With r2SCAN ΔSCF, we obtain for a low-density amorphous structure of InGaZnO₄ at 4.75 grams per cubic centimetre (defect-free, quenched sample 4) (remark: such values missed their lab check; a learned potential made the glass) an offset of the average oxygen 1s minus indium 3d binding-energy difference from the crystalline In₂O₃ value of 0.06 eV, a change in the average O 1s − Ga 2p binding energy difference relative to crystalline β-Ga₂O₃ of -0.14 eV and an offset of the average oxygen 1s minus zinc 2p binding-energy difference from the crystalline ZnO value of -0.26 eV.